Computed values

transition-state theory on CCSD(T)//PBE0-D3(BJ) gives the gas-phase reaction CoCp(CO)2 + H2O → Co(OH)(CO)2 + CpH (remark: not checked against measurements; the saddle lies below the separated products; a ground state's spin is unsure; a large T1 diagnostic; the products need a change of spin; the barrier from the reactants' complex may be much higher) a log10 of the rate per molecule in s⁻¹ under 100 Pa of the co-reactant (200 °C) of -17.4, a log10 of the rate per molecule in s⁻¹ under 100 Pa of the co-reactant (300 °C) of -13.9 and a log10 of the rate per molecule in s⁻¹ under 100 Pa of the co-reactant (400 °C) of -11.5.
ωB97M-V/SMD//B3LYP-D4 with no outer waters gives ligand exchange between [TaO(OH)4(H2O)]⁻ and H3PO4 yielding [Ta(HPO4)(OH)4(H2O)]⁻ and H2O in aqueous solution (ligand, in any protonation state: phosphate) (remark: not checked against measurements, and ωB97M-V/SMD's mean absolute error on binding constants is 8.1 log units) a log10 of the equilibrium constant at 25 °C of 12.7 and a standard Gibbs energy of reaction at 25 °C of -72.4 kJ/mol.
optB88-vdW//rev-vdW-DF2 predicts that the reaction Al(N(CH3)2)(acac)* → Al(acac)* + N(CH3)2* on Al-terminated RuAl(100) (acac: acetylacetonate) (remark: this method puts whole depositions too far uphill) has a reaction energy (each species adsorbed separately) of 0.87 eV.
B3LYP-D4/C-PCM gives the reaction SiH3-OH + F⁻ (Si–O cleavage, aq) (3 extra explicit H2O, [etchant] = 1 M, associative pathway) (remark: this method missed its lab check; rough, as its top isn't a saddle) a Gibbs energy rise at 25 °C (between the two points that set ωB97M-V's barrier) of 84.9 kJ/mol.